When the etch step (*O)3SiF + CF4(g) → (*O)2SiF2 + *OCF3 (CF4 breaking the Si-O back bond) on a-SiO₂ with 4.1 F atoms/nm² (cleavage of the 1.64 Å bond of the Si initially coordinated by F at 1.56 Å and O at 1.61, 1.62 and 1.64 Å, cell area 1.45 nm²) is calculated with rev-vdW-DF2//r²SCAN+rVV10 (remark: not checked against measurements; one patch of a glass that a learned potential made; one site of one small amorphous model; the surface is metastable, as it has a lower form), the adsorption energy before reaction (negative if bound) is -0.25 eV and the reaction energy (from the separated reactants to the product) is -1.33 eV.
We ran HSE06-D3(BJ)//r²SCAN+rVV10 with a ωB97M-V cluster correction on the reaction Si-H* + Cu(dmap)2 → Si-Cu(dmap)* + Hdmap (ligand exchange on a hydrogen-ended surface; dmap = 1-dimethylamino-2-propoxo) on Si(100)-(2×1) with H-Si-Si-H surface dimers (surface supercell of 1.18 nm²) (remark: not checked against measurements) and found that its adsorption energy before reaction (negative if bound) is -0.80 eV, its reaction energy (from the separated reactants to the separated products) is 0.49 eV, its reaction energy (from the separated reactants to the adsorbed products, before desorption) is -0.78 eV and its desorption energy of the gaseous product is 1.27 eV.
When the etch step (*Ge)2GeBr2 + HBr(g) → (*Ge)GeBr3 + *GeH (HBr breaking the Ge-Ge back bond; once the site has reacted with 1 HBr) on Ge(100)-(2×1), with one H on each dimer atom (1.28 nm² cell) is calculated with HSE06-D3(BJ)//r²SCAN+rVV10 (remark: not checked against measurements), the adsorption energy before reaction (negative if bound) is -0.29 eV and the reaction energy (from the separated reactants to the product) is -0.25 eV.
When the reaction NH2* + aniline → NHPh* + NH3 (surface group's replacement) on (0001) surface of β-Si₃N₄ covered with NH₂ (6.0 nm⁻²) and NH (6.0 nm⁻²) (simulation cell of area 1.50 nm²) is calculated with HSE06-D3(BJ)//r²SCAN+rVV10 with a ωB97M-V cluster correction (remark: not checked against measurements), the adsorption energy before reaction (negative if bound) is -0.61 eV, the reaction energy (from the separated reactants to the separated products) is 0.13 eV, the reaction energy (from the separated reactants to the adsorbed products, before desorption) is -0.13 eV and the desorption energy of the gaseous product is 0.26 eV.
When the reaction O-H* + NiCp2 → O-Ni(C5H5)* + CpH (first ligand exchange) on hydroxyl-covered α-Al₂O₃(0001) surface bearing 15.3 bridging OH groups nm⁻² (surface supercell of 1.37 nm²) is calculated with rev-vdW-DF2//r²SCAN+rVV10 (remark: not checked against measurements), the adsorption energy before reaction (negative if bound) is -0.64 eV, the reaction energy (from the separated reactants to the separated products) is 1.39 eV, the reaction energy (from the separated reactants to the separated products, at the best site found) is 0.47 eV, the reaction energy (from the separated reactants to the adsorbed products, before desorption) is 0.75 eV and the desorption energy of the gaseous product is 0.64 eV.